DFT results

Al4TiO8 [C2/m] / r²SCAN / mean force-constant self-term for Al: 374 N/m / mean force-constant self-term for Ti: 372 N/m / mean force-constant self-term for O: 285 N/m
MnTi2O5 [Cmcm] / r²SCAN+U / mean force-constant self-term for Mn: 162 N/m / mean force-constant self-term for Ti: 352 N/m / mean force-constant self-term for O: 207 N/m